{"formula": "tetragonal Cr5Ta3", "sg": "P4/mmm", "xc": "PET-OMat-S (machine-learned potential)", "remark": "without LO-TO splitting", "ω_max(Γ) [cm⁻¹]": 329}
{"formula": "cubic Zn2Si", "sg": "Fm-3m", "case": "under biaxial strain of +2% in the (001) plane", "xc": "PBEsol", "remark": "without LO-TO splitting", "ω_max(Γ) [cm⁻¹]": 248}
{"formula": "trigonal Zn2HgCdSe4", "sg": "P3m1", "case": "+4.5% shear deformation between [11-20] and [1-100]", "xc": "Stillinger-Weber (force field)", "remark": "without LO-TO splitting", "ω_max(Γ) [cm⁻¹]": 322}
{"formula": "Au2Ga2S3Se", "sg": "C2", "xc": "PET-OMAD-S (machine-learned potential)", "remark": "without LO-TO splitting", "ω_max(Γ) [cm⁻¹]": 340}
{"formula": "B8 magnesium telluride", "case": "under biaxial strain of -1.5% in the (11-20) plane", "xc": "r²SCAN", "remark": "without LO-TO splitting", "ω_max(Γ) [cm⁻¹]": 316}
{"formula": "orthorhombic Ir3Ru3MoW", "sg": "Amm2", "xc": "PET-OMAD-S (machine-learned potential)", "remark": "without LO-TO splitting", "ω_max(Γ) [cm⁻¹]": 243}
{"formula": "monoclinic Ga2Cs2As2O", "sg": "C2/m", "case": "+2.25% shear deformation between [100] and [010]", "xc": "SevenNet-l3i5 (machine-learned potential)", "remark": "without LO-TO splitting", "ω_max(Γ) [cm⁻¹]": 442}
{"formula": "tetragonal NbTi3CN3", "sg": "P4/mmm", "xc": "HSE06", "remark": "without LO-TO splitting", "ω_max(Γ) [cm⁻¹]": 677}